Calculated properties

[vdW-DF-cx] ThSe2Cl2 (space group C2/m), sheet, layer count 3: EA = 4.6 eV